According to PBEsol on HSE06 geometries, a carbon–nitrogen defect pair (Cᵢ–Nᵢ) in diamond cubic Si (Fd3̄m, cubic) (charge 0, spin 1/2, about Cs symmetry, nucleus: Si with 4 Si at 2.32 to 2.36 Å, 3.42 Å from the atom with the most spin, mean of 2 alike) has a spin-up minus spin-down electron count in the atom's Voronoi cell of 0.037 electrons.